First-principles data

The Mg_Ru-C_i pair in Ru [P6_3/mmc, hexagonal] (96-site supercell, 4.51 Å apart, sharing 1 host neighbour, C beside 6 Ru) was studied in RPBE on rescaled r2SCAN geometries (remark: not checked against measurements; the interaction reaches far, so further shells and periodic images may matter), where its pair binding energy (positive when binding is favorable) equals 0.058 eV.
Within PBEsol on rescaled r2SCAN geometries, the Mn-B pair (Mn on Cu's site and interstitial B) in Cu [Fm-3m] (108-site supercell, 2.06 Å apart, sharing 4 host neighbours, B beside 5 Cu) (remark: not checked against measurements; the lone B has another site of nearly the same energy) is found to have a pair binding energy (positive when binding is favorable) of 0.184 eV.
Within PBEsol on rescaled r2SCAN geometries, a pair of Mn atoms, each substituting for Rh, in Rh [Fm-3m, cubic] (108-site supercell, 4.65 Å apart, on lattice sites 4.66 Å apart, sharing 2 host neighbours, antiparallel moments) (remark: the same calculation in r2SCAN missed its lab check on indium's pairs in Cu and Ag) is found to have a pair binding energy (positive when binding is favorable) of -0.006 eV.
Within RPBE on r2SCAN+rVV10 geometries, one yttrium atom on an unsupported 1H-MoSe2 monolayer with two neighbouring columns of selenium removed (remark: the same calculation in r2SCAN+rVV10 missed its lab check) is found to have a binding energy at the most stable site, relative to the free atom (positive = bound) of 5.09 eV and a relative energy of the deepest site (zero: adatom on pristine sheet) of -3.69 eV.
Within PBEsol on rescaled r2SCAN geometries, the substitutional Ti-S pair (both on Mo sites) in Mo [Im-3m, cubic] (108-site supercell, 2.75 Å apart, on lattice sites 3.15 Å apart, sharing 4 host neighbours) (remark: the same calculation in r2SCAN missed its lab check on indium's pairs in Cu and Ag) is found to have a pair binding energy (positive when binding is favorable) of 0.058 eV.
Within PBEsol on rescaled r2SCAN geometries, the Mo_Al-O_i pair in Al [Fm-3m, cubic] (108-site supercell, 4.31 Å apart, sharing 1 host neighbour, O beside 4 Al) (remark: not checked against measurements; may not be converged with the k-mesh) is found to have a pair binding energy (positive when binding is favorable) of 0.047 eV.
Within r2SCAN, a pair of hydrogen and oxygen interstitials in RuAl [Pm-3m, cubic] (CsCl type structure, 108-site supercell, 2.30 Å apart, sharing 1 host neighbour, H beside 2 Ru and 2 Al, O beside 2 Al and 2 Ru) (remark: not checked against measurements) is found to have a pair binding energy (positive when binding is favorable) of 0.024 eV.
The C_Ni–O_Ni defect pair, with both C and O off-center, in NiAl [Pm-3m, cubic] (CsCl type structure, 108-site supercell) was studied in RPBE on rescaled r2SCAN geometries (remark: not checked against measurements; the lone C has another site of nearly the same energy; may include binding to the vacancies beside the guests; the two sharing one site, which wasn't tried, may be lower), where its binding energy (most stable structure identified, positive for attraction and negative for repulsion) equals 1.219 eV.
Within RPBE on rescaled r2SCAN geometries, the C-H pair (C off-centre on a vacant Ni site and interstitial H) in NiSi [Pnma] (MnP type structure, 96-site supercell, 2.57 Å apart, sharing 1 host neighbour, C beside 4 Si and 1 Ni, H beside 2 Ni and 2 Si) (remark: not checked against measurements; may include binding to the vacancy beside C; the interaction reaches far, so further shells and periodic images may matter) is found to have a pair binding energy (positive when binding is favorable) of 0.056 eV.